Calculated properties

[DFT-HSE06] a Si vacancy with added H near the interface of pseudomorphic Si0.5Ge0.5 on Si(001), 3.4 Å into the Si from interface 1 (remark: one site in one model; this method missed its lab check): isotropic HFCC (29Si) of the atom with the largest spin population, charge state -2 = -499.8 MHz
[RPBE] single Mg adatom at a close-packed step of W(110): adatom energy at the step bottom relative to the terrace = -0.519 eV
[optB88-vdW//rev-vdW-DF2] fragmentation of surface-bound SiFCH3 into CH3 and SiF adsorbates on NiSi(010) (Ni and Si in the terminating layer, unit cell edges b < a < c) (remark: not checked against measurements): ΔE_rxn (species adsorbed separately) = -0.31 eV
[PBEsol ΔSCF on r2SCAN+rVV10 geometries] hydroxyl-covered monoclinic HfO2(-111) with OH densities of 2.3 nm⁻² (terminal) and 2.3 nm⁻² (bridging), surface O atom (bonded to 3 Hf, and to Ti of the adsorbate; 1.2 Å below the adsorbate-free surface's top heavy atom) beside intact adsorbed Ti(OiPr)4, coverage 0.57 per nm² (remark: its lab check passed, but had no case like this): O 1s core-level binding energy (CLBE, from the surface's pre-adsorption vacuum level, aligned to one measured peak) = 535.06 eV, O 1s core-level shift with respect to the substrate line = -0.28 eV
[PBEsol ΔSCF on r2SCAN geometries] ordered Hf0.5Zr0.5O2 [Pc], complex formed by a substitutional aluminum impurity at the hafnium site and a substitutional strontium impurity at the hafnium site, polar orthorhombic phase, Hf and Zr in alternate (001) planes, charge -3, atom: O with 1 Al at 1.82 Å, 1 Zr at 2.00 Å and 1 Sr at 2.36 Å, 1.8 Å from the defect (remark: such values missed their lab check): O 1s binding energy shift with respect to the corresponding site in the pristine bulk = -0.81 eV, O 1s BE shift referenced to the mean over O sites in the pristine host = -1.04 eV
[r2SCAN ΔSCF on r2SCAN+rVV10 geometries] a-InGaZnO4 with OH coverage of 6.9 nm⁻², surface Zn atom (bonded to 4 O; 2.6 Å below the adsorbate-free surface's top heavy atom) beside the adsorbed product of the step O-H* + O-AlEt2* → (O)2AlEt* + C2H6 (earlier: AlEt3 monomer binds at O-H and loses Et as C2H6), coverage 0.86 per nm² (remark: its lab check passed, but had no case like this; one small patch, and a learned potential made the glass; the surface is metastable, as it has a lower form; the product may have lower forms): Zn 2p3/2 core-level shift with respect to the substrate line = 0.11 eV, Zn 2p3/2 XPS shift due to initial-state effects, measured from the substrate's own peak = -0.07 eV, core-hole screening contribution to the Zn 2p3/2 BE shift relative to the substrate signal = 0.18 eV
[DD-PBE0 + transition-state theory with r2SCAN prefactors] one H sitting in an O vacancy of amorphous In-Nb oxide having In:Nb = 5:1, mean over sites (remark: a learned potential made the glass; not checked against measurements): log10 hopping rate [s⁻¹], easiest (lowest-Ea) H hop among metals, charge +1, 100 °C = -6.9, log10 hopping rate [s⁻¹], easiest (lowest-Ea) H hop among metals, charge +1, 250 °C = -1.3, log10 hopping rate [s⁻¹], easiest (lowest-Ea) H hop among metals, charge +1, 400 °C = 1.9
[r2SCAN molecular dynamics] Br/Al(110) at a coverage of 8.9 atoms/nm², recoil ejection of AlBr2 from the surface, kick along the outward normal to the group AlBr2 as a whole, which has 2 Al-Br bonds to the surface and whose Al lies 1.16 Å below the highest atom, 0.90 nm² cell at 0 K, one trajectory after a recoil of 2.983 eV: increase in potential energy at t = 31.23 fs = 0.51 eV, increase in potential energy at t = 66.3 fs = 1.11 eV, increase in potential energy at t = 128.63 fs = 1.79 eV
[r2SCAN+rVV10] a-SiO2 surface at a coverage of 4.1 OH/nm², band of the antisymmetric C-H stretch of CH3 bonded to N (the highest in wavenumber of 3 such; one mode per cell) at the reacting site before the step O-H* + (O)2Hf(NEtMe)2* → (O)3Hf(NEtMe)* + HNEtMe (earlier: Hf(NEtMe)4 binds at O-H and loses NEtMe as HNEtMe, then the grafted group loses NEtMe as HNEtMe to another O-H), 1.5 nm² cell (remark: one small patch, and a learned potential made the glass): average length of the stretching bonds = 1.091 Å, longitudinal interatomic force constant (Cartesian IFC) of the bond = 30.2 eV/Å²
[LAK on r2SCAN geometries] Cd-substituted InSb (F-43m, 6.25% Cd occupancy on the In site, 9.0×10²⁰ cm⁻³), periodic array of neutral dopants, at the undoped r2SCAN+rVV10 lattice, no spin-orbit coupling (remark: the same calculation in HSE06 missed its lab check): calculated change in the gap between the host-like VBM and CBM on doping = 0.008 eV
[rev-vdW-DF2] bare Ir(111) surface, band of the skeletal bend at N bonded to two C and two Ir (mixed with the rock of CH3 bonded to N; the highest in wavenumber of 3 such; one mode per cell) at the reacting site before the step NMe2* + H* → HNMe2 (earlier: HNMe2 dissociates at a bond to H), 1.0 nm² cell (remark: such values missed their lab check in r2SCAN+rVV10): harmonic vibrational wavenumber ν̃ = 512 cm^-1
[DFT-r2SCAN] HfN [Fm-3m], substitutional rhodium impurity at the nitrogen site: q_Bader(Rh) = -1.94 e, local magnetic moment on Rh = 0 μ_B, V_rel = 15.3 Å^3, shortest rhodium-hafnium distance = 2.44 Å
[HSE06 on r2SCAN geometries] non-crystalline In-Zn oxide of metal composition In:Zn = 1:1, H on metal at an O vacancy holding one H (charge -1; with two electrons trapped on metals) (remark: such values missed their lab check, which had only other elements; a learned potential made the glass; most sites may ionize in a larger cell; some sites aren't minima in HSE06; most sites are probably less stable than at charge +1): mean magnitude of the ²H quadrupolar coupling constant C_Q over 18 sites = 0.058 MHz, smallest absolute ²H quadrupole coupling constant C_Q among 18 sites = 0.034 MHz, max. absolute ²H QCC (C_Q, 18 sites) = 0.075 MHz, standard deviation (1σ) of the magnitude of the ²H quadrupolar coupling constant C_Q over 18 sites = 0.013 MHz, mean absolute value of C_Q(H-2) over the 3 sites bonded to 2 In = 0.065 MHz, site-averaged ²H quadrupolar coupling magnitude abs(C_Q) over 4 sites bonded to 1 In and 1 Zn = 0.059 MHz
[DFT-r2SCAN] amorphous In-Ga oxide (In:Ga = 2:1), O atom (bonded to 4 In; 3.60 Å from the defect) at an O vacancy (charge +2; the missing O was bonded to 1 In and 2 Ga; nearest metals Ga at 2.1 Å, Ga at 2.2 Å, In at 2.3 Å, Ga at 3.2 Å and In at 3.5 Å) (remark: not checked against measurements; a learned potential made the glass; without the cell's charged background, about 0.2 eV higher per unit of positive charge; with the core hole its sign may differ): initial-state oxygen 1s core-electron binding energy minus its mean value in the film without defects = 0.26 eV, initial-state contribution to the O 1s binding energy shift, referenced to the same atom with no defect present = 0.37 eV
[DFT-r2SCAN] N substituting for O near the a-HfO2/a-In3GaZn2O8 interface, 2.6 Å into the amorphous In3GaZn2O8 from interface 1, at a site bonded to 3 In + 1 Zn, Fermi level at the VBM of amorphous In3GaZn2O8, against N2 molecules and O2 molecules (remark: one site in one model; not checked against measurements): defect formation energy in charge state 0 = 4.91 eV, defect formation energy in charge state -1 = 5.47 eV
[DFT-r2SCAN] non-crystalline In-Ga oxide of metal composition In:Ga = 3:1, O atom (bonded to 3 In and 1 Ga; 2.69 Å from the defect) at an O vacancy holding two H (charge +2; as one H on metal and a hydroxyl; the missing O was bonded to 3 In and 1 Ga; nearest metals In at 2.1 Å, Ga at 2.2 Å, In at 2.2 Å, In at 2.5 Å and In at 3.4 Å) (remark: not checked against measurements; a learned potential made the glass; without the cell's charged background, about 0.2 eV higher per unit of positive charge; with the core hole its sign may differ): initial-state oxygen 1s core-electron binding energy minus its mean value in the film without defects = 0.31 eV, initial-state contribution to the O 1s binding energy shift, referenced to the same atom with no defect present = 0.52 eV
[DFT-HSE06] anatase TiO2 [I4_1/amd], interstitial ruthenium (Ru_{i}) diffusion, path: the lowest for long-range travel, charge +4 (remark: a rival form or path lies close; the supercell may bias an open shell's anisotropy; not checked against measurements): lowest eigenvalue of the saddle-point elastic dipole tensor relative to the orientation-averaged ground state (positive for lattice expansion) = -9.6 eV, middle eigenvalue of ΔP = P_saddle − ⟨P_ground state⟩, with ⟨ ⟩ the average over orientations (positive for lattice expansion) = -3.4 eV, largest eigenvalue of ΔPij = Pij(saddle) − ⟨Pij(ground state)⟩ averaged over orientations (positive for lattice expansion) = 2.5 eV
[r2SCAN-D4//ωB97X-D3(BJ)] gas-phase protolysis MoCp2Cl2 + HCOOH → Mo(HCOO)CpCl2 + CpH (remark: the same calculation in ωB97M-V missed its lab check on activation energies): TS enthalpy relative to isolated reactants (triplet surface, T = 298 K) = 71.9 kJ/mol
[DFT-r2SCAN] Al substituting for Co at the coincidence interface of Si-terminated CoSi2(111) with bcc Ta(110), substituting for Co 1.5 Å from the interface plane, one solute atom per 1.22 nm², matched at 5:8 surface cells, rotated by 24.7°, Ta strained by 0.5% and -1.5% (remark: not checked against measurements; an idealized interface, with no sites tried inside the Ta): segregation energy relative to a substitutional site in bulk CoSi2 (negative = favorable segregation) = -0.22 eV
[DD-r2SCAN] Si, complex formed by antimony on a lattice site and a silicon self-interstitial, net spin 1 μB at charge 0 and 0 μB at charge -1 (remark: it has rearranged away from the named sites): ΔQ (0/-1) = 1.01 amu^½ Å, peak atomic displacement for the 0/-1 charge-state pair = 0.07 Å
[DFT-r2SCAN] bulk diffusion of N in Ru (remark: this method missed its lab check): interstitial N migration barrier = 1.01 eV
[HISS] 4H-SiC [P63mc], Zn on Si's site, on the hexagonal site of Si, net spin 3 μB at charge +1 and 2 μB at charge 0 (remark: the spin is unsure; this method missed its lab check): (+1/0) donor level above the valence band = 0.41 eV, (+1/0) donor level below the conduction band = 3.27 eV
[transition-state theory with Eckart tunneling on CCSD(T)//ωB97X-D3(BJ)] the gas-phase ligand exchange SiHCl2CH3 + Al(CH3)3 → SiCl2(CH3)2 + AlH(CH3)2 (remark: not checked against measurements): log10 of the bimolecular rate constant in cm³/(molecule·s) at 100 °C (high-pressure limit) = -28.7, log10 of the bimolecular rate constant in cm³/(molecule·s) at 200 °C (high-pressure limit) = -25.9, log10 of the bimolecular rate constant in cm³/(molecule·s) at 300 °C (high-pressure limit) = -24.1, log10 of the bimolecular rate constant in cm³/(molecule·s) at 400 °C (high-pressure limit) = -22.8
[r2SCAN+rVV10//rev-vdW-DF2] reaction H2* → 2 H* on Al-terminated γ-TiAl(110) precovered with 10.2 CH3 per nm², 1.37 nm² cell (remark: the same calculation in rev-vdW-DF2 missed its lab check on clean surfaces' barriers; the layer has a lower arrangement that the search missed; the surface itself rearranges; counts from the reactant's rearranged layer; may include a further rebuilding of the surface; the slab's lower magnetic state isn't used): apparent activation energy relative to the gas-phase reactant = 1.13 eV, transition-state energy relative to that on the clean surface, both referenced to the gas phase = 0.30 eV
[RPBE on rescaled r2SCAN geometries] additional O atom in a-W50Si20N30, in one cell, at the most stable site, with nearby atoms Si 1.65, W 2.00, W 2.15 Å away, without zero-point energy (remark: not checked against measurements; a learned potential made the glass): solution energy per atom at the most stable site relative to triplet O2 gas = -2.67 eV
[DFT-HSE06] rutile SnO2 [P4_2/mnm], complex formed by a substitutional aluminum impurity at the tin site and a substitutional zinc impurity at the tin site, in its lowest form at each charge (remark: the pair may not be bound; not checked against measurements): (-2/-3) triple acceptor level above the valence band = 2.15 eV, shift per unit pressure of the (-2/-3) defect level measured from the valence band edge, ET − EV = 7 meV/GPa, pressure coefficient of EC − ε(-2/-3) = 48 meV/GPa
[LAK on r2SCAN geometries] non-crystalline Ga-Zn oxide of metal composition Ga:Zn = 5:1, Ga atom (bonded to 4 O; 3.99 Å from the defect) at an O vacancy with one H 2.0 Å away (charge -1; as H on metal; the missing O was bonded to 3 Ga; the metals nearest to the vacant site are Ga at 1.2 Å, Ga at 1.5 Å, Ga at 2.9 Å, Ga at 3.3 Å and Ga at 3.5 Å) (remark: such values missed their lab check; a learned potential made the glass; metals trap two of the electrons; includes a lasting rearrangement of the glass): ⁷¹Ga quadrupole coupling constant (C_Q) = 16.9 MHz
[LAK on r2SCAN geometries] amorphous indium gallium zinc oxide with an atomic ratio of In:Ga:Zn = 3:2:1, O atom (bonded to 2 In, 1 Ga and 1 Zn at 1.83 to 2.37 Å), defect-free, quenched sample 8 (remark: such values missed their lab check; a learned potential made the glass): nuclear quadrupole coupling constant C_Q of ¹⁷O = 3.38 MHz
[TASK] Si vacancy (V_Si) near the Al2O3/4H-SiC(0001) interface, 0.8 Å into the 4H-SiC from interface 1, the Si face, (0001), of 4H-SiC against Al2O3, at a site bonded to 3 C + 1 O (remark: one site in one model; shallow levels aren't counted; the defect moves or rebonds away from this site): lowest-formation-energy charge state with the Fermi level at the valence band edge of 4H-SiC = 2 e, thermodynamically stable charge state with the Fermi level at the 4H-SiC CBM = -4 e
[r2SCAN+rVV10] amorphous Al2O3 with 7.2 OH per nm², reaction O-H* + WF6 → O-WF5* + HF (first ligand exchange), 1.11 nm² cell (remark: one patch of a glass that a learned potential made; other bonds change too): transition-state Bader charge of the reacting H atom = 0.72 e, transition-state Bader charge of the reacting W atom = 3.39 e, transition-state Bader charge of the reacting F atom = -0.77 e
[RPBE-D3//r2SCAN+rVV10] CF4 adsorbed on hydroxylated bixbyite In2O3(111), with 3.4 bridging OH per nm², coverage 0.56 per nm², intact (remark: not checked against measurements): electronic adsorption energy ΔE_ads, exothermic negative = -0.12 eV
[HISS + transition-state theory with a kT/h prefactor] HfO2/GaN(0001) interface with a nearby oxygen vacancy, 0.8 Å into the amorphous HfO2 from interface 1, the Ga face, (0001), of GaN against HfO2, total charge +1, reaction: H in the O vacancy → the vacancy + H on a nearby anion (remark: one path at one site in one model; not checked against measurements): common logarithm of the forward rate coefficient in s⁻¹, with zero-point correction, at 125 °C = -14.9, common logarithm of the forward rate coefficient in s⁻¹, with zero-point correction, at 400 °C = -3.3